Calculated properties

(0001) MgFe<sub>6</sub>Ge<sub>4</sub> surface (No. 166), thickness t = 6.5 Å
functional: PBEsol+DMFT
long-time d-shell moment in the paramagnet (maximum over sites): 1.885 Bohr magnetons
largest equal-time local magnetic moment of any d shell: 2.403 Bohr magnetons
quasiparticle mass enhancement 1/Z: 4.787

Cu4Pd2Co8NiPt (I4/mmm)
functional: PBEsol+DMFT
long-time d-shell moment in the paramagnet (maximum over sites): 1.353 Bohr magnetons
largest equal-time local magnetic moment of any d shell: 1.782 Bohr magnetons
quasiparticle mass enhancement 1/Z: 3.759